[LAK on r2SCAN geometries] In-Zn-O in the amorphous phase (In:Zn at. ratio 2:1), In atom (bonded to 5 O and 1 H; to 6 O without the defect; 2.13 Å from the defect) at an O vacancy holding one H (charge +1; as H on metal; the missing O was bonded to 3 In and 1 Zn; nearest metals In at 1.9 Å, In at 2.3 Å, In at 2.3 Å, Zn at 2.7 Å and In at 3.3 Å) (remark: such values missed their lab check, which had only other elements; a learned potential made the glass): quadrupole coupling C_Q of ¹¹⁵In = -236 MHz
[HSE06 on r2SCAN geometries] In-Zn-O in the amorphous phase (In:Zn at. ratio 5:1), In atom (bonded to 6 O and 1 H; to 6 O without the defect; 2.24 Å from the defect) at interstitial H (charge -1; as H on metal; nearest metals In at 1.8 Å, In at 2.2 Å, In at 2.8 Å, In at 3.0 Å and In at 3.3 Å) (remark: such values missed their lab check, which had only other elements; a learned potential made the glass; the structure isn't a minimum in HSE06; usually not the lowest form at this charge): quadrupole coupling C_Q of ¹¹⁵In = -274 MHz
[HSE06 on r2SCAN geometries] In-Ga-O in the amorphous phase (In:Ga at. ratio 2:1), In atom (bonded to 5 O; to 6 O without the defect; 3.32 Å from the defect) at interstitial H (charge -1; as H on metal; nearest metals In at 1.7 Å, In at 2.7 Å, In at 2.9 Å, In at 3.3 Å and In at 3.4 Å) (remark: such values missed their lab check, which had only other elements; a learned potential made the glass; usually not the lowest form at this charge; includes a lasting rearrangement of the glass): quadrupole coupling C_Q of ¹¹⁵In = 330 MHz